First-principles data

With r2SCAN meta-GGA, we obtain for the (010) surface of AsNb6P5 [Imm2] (film 15.1 angstroms in thickness) a N(E) within ~0.2 eV of EF of 0.386 states/eV per atom.
Calculations on AlZr2 [I4/mcm] with r2SCAN meta-GGA yield a N(E) within ~0.2 eV of EF of 1.010 states/eV per atom.
Calculations on the (001) surface of NiAl2 [Immm] (12.0 Å film) with DFT (PBE) yield a N(E) within ~0.2 eV of EF of 0.528 states/eV per atom.
Calculations on the (010) surface of VMo2GeSi5 [Cm] (9.0 Å film) with DFT-LDA yield a N(E) within ~0.2 eV of EF of 0.678 states/eV per atom, a DOS spin polarization near EF of -0.88 % and a highest spin moment of any atom of 0.236 μ_B.
Calculations on the (001) surface of Co2Ge3Hf3 [Cmcm] (film 19.7 angstroms in thickness) with r2SCAN meta-GGA yield a N(E) within ~0.2 eV of EF of 0.626 states/eV per atom.
Calculations on the (001) surface of Al4Co3 [C2/m] (film 13.5 angstroms in thickness) with PW91 yield a N(E) within ~0.2 eV of EF of 0.970 states/eV per atom.
Calculations on rock-salt cadmium oxide with DFT-LDA yield a N(E) within ~0.2 eV of EF of 0.244 states/eV per atom and a ⟨vF⟩ of 2.306 10⁵ m/s.
With PBE+D3, we obtain for a 2D sheet of CdS3Sn [R3m] (3 layers thick) a N(E) within ~0.2 eV of EF of 0.262 states/eV per atom.
Calculations on the (0001) surface of Ga2Li3 [R-3m] (film 9.2 angstroms in thickness) with DFT-LDA yield a N(E) within ~0.2 eV of EF of 0.482 states/eV per atom.
With DFT (PBE), we obtain for the (11-20) surface of CNNbZr [R3m] (film 9.6 angstroms in thickness) a N(E) within ~0.2 eV of EF of 0.310 states/eV per atom.
With DFT (PBE), we obtain for CNbTi [P3m1] a N(E) within ~0.2 eV of EF of 0.968 states/eV per atom and a ⟨vF⟩ of 2.621 10⁵ m/s.
With DFT-LDA, we obtain for a film, in (0001) orientation, of In4Li5 (around 9 Å thick, {111} surface in the parent cubic setting, substitutional Zn on the outermost Li sites) (remark: doubtful) a N(E) within ~0.2 eV of EF of 0.329 states/eV per atom.
With r2SCAN meta-GGA, we obtain for the (010) surface of marcasite iron ditelluride (film 18.5 angstroms in thickness) (remark: doubtful) a N(E) within ~0.2 eV of EF of 0.319 states/eV per atom.
Calculations on the (11-20) surface of HfTaC2 [R-3m] (9.7 Å film) with r2SCAN+SOC yield a N(E) within ~0.2 eV of EF of 0.357 states/eV per atom.
Calculations on the (001) surface of α-O4Sr2V (film 6.3 angstroms in thickness) with r2SCAN meta-GGA yield a N(E) within ~0.2 eV of EF of 0.372 states/eV per atom, a DOS spin polarization near EF of 96.63 % and a highest spin moment of any atom of 0.972 μ_B.
With rSCAN, we obtain for ordered W0.5Mo0.5Si2 [Cmmm] a N(E) within ~0.2 eV of EF of 0.070 states/eV per atom.